Calculated properties

* (100) tetragonal Cu₂AlBS₄ surface (I4̄, tetragonal), 12.7 Å thick film: HSE06 (remark: doubtful: the cells may differ in a second way, such as a distortion that only some of them made, so their differences needn't come from the stated change) electron affinity 4.64 eV
* orthorhombic HgNO₃I (Pnma, orthorhombic), sheet, 1 ML: HSEsol calculated smallest direct gap 4.035 eV
* (001) monoclinic PdAgF₄ surface (P2₁/c, monoclinic), 11.2 Å thick film: r2SCAN+SOC (remark: doubtful: it includes the strain energy of another functional's geometry) surface energy 0.36 J/m²
* Cu3Au-type CrPt₃, iridium-for-platinum substitution (IrPt), 1 in every 24 substituted: r2SCAN (remark: doubtful) density of states within about 0.4 eV of the Fermi level 1.072 states/eV per atom, spin polarisation near the Fermi level 48.59 %, net spin moment of the cell 22.81 μB, largest spin moment on one atom 3.162 μB
* monoclinic PdCo₃SiGe₃ (Cm, monoclinic), indium-for-palladium substitution (InPd), 1 in every 4 substituted: HSE06 density of states within about 0.4 eV of the Fermi level 0.272 states/eV per atom
* PtNi6Ge (P-6m2), neutral Ni vacancy (site 2 of 2), 24-atom cell: r2SCAN mean outward shift of the defect site's first shell of neighbours -0.028 Å, largest shift of a host atom 0.074 Å
* triclinic Li₂AgMnCl₆ (P1, triclinic): HSE06 calculated widest gap near the Fermi level 2.093 eV, calculated gap between filled and empty levels 0.788 eV, largest spin moment on one atom 3.940 μB
* monoclinic Cr₂Si₂O₇ (C2/m, monoclinic), tin-for-chromium substitution (SnCr), 1 in every 6 substituted: PBEsol+U (remark: not the ground state) net spin moment of the cell 14 μB, largest spin moment on one atom 2.880 μB
* tetragonal V₂Au₃ (P4/nmm, tetragonal): PBEsol (remark: doubtful) largest spin moment on one atom 1.548 μB
* (100) tetragonal RbMgAgTe₂ surface (I4̄m2, tetragonal), 9.0 Å thick film: SOGGA electron affinity 2.74 eV
* trigonal K₃NaFe₂O₈ (P3̄m1, trigonal), ruthenium-for-iron substitution (RuFe), 1 in every 6 substituted: HSE06 (remark: doubtful) calculated widest gap near the Fermi level 2.062 eV
* Ba3Cu3Si2 (R-3m): r2SCAN+SOC density of states within about 0.4 eV of the Fermi level 0.377 states/eV per atom
* hexagonal Zr₂RuGa₃ (P6₃/mmc, hexagonal): PBEsol lowest optical phonon at the zone centre (negative if imaginary) 85.50 cm⁻¹
* monoclinic Sc₃In₃Ga₂N₈ (Pm, monoclinic), tin-for-indium substitution (SnIn) (site 3 of 3), 1 in every 6 substituted: r2SCAN substitution energy 1.09 eV
* ilmenite-type CuVO₃ (R3̄, rhombohedral), lead-for-vanadium substitution (Pb(V)), 1 in every 8 substituted: r2SCAN+rVV10 substitution energy 6.39 eV
* cubic Ba₄SrSn₃O₁₂ (Im3̄m, cubic), neutral interstitial hydrogen (Hᵢ), 40-atom supercell, elemental reference states: LDA (remark: doubtful: it includes the strain energy of another functional's geometry) formation energy -2.01 eV
* monoclinic HfZrS₂Te₂ (P2/m, monoclinic), sheet, 1 ML: optB88-vdW calculated band gap 0.00 eV
* Ag2CdSnS2Se2 (P1): r2SCAN volume 26.2 Å³ per atom
* CoTi2S4 (C2/m): HSE06 (remark: doubtful: it includes the strain energy of another functional's geometry) formation energy -1.20 eV per atom
* (001) orthorhombic HfTi₂Sb surface (Cmcm, orthorhombic), 7.8 Å thick film: HSE06 work function 4.01 eV
* Al₂S₃ (aluminium sulfide), zinc-for-aluminum substitution (ZnAl) (6-fold site) in a sheet, 1 in every 8 substituted: EV93 (remark: doubtful) electron affinity 6.18 eV
* (110) orthorhombic LaGa₄Al surface (Cmcm, orthorhombic), 12.9 Å thick film: LDA (remark: doubtful) density of states within about 0.2 eV of the Fermi level 0.368 states/eV per atom
* (010) monoclinic YPt₂In surface (P2₁/m, monoclinic), 10.9 Å thick film: SOGGA (remark: doubtful) density of states within about 0.2 eV of the Fermi level 0.526 states/eV per atom
* trigonal CdHgSSe (P3m1, trigonal): LDA volume 26.2 Å³ per atom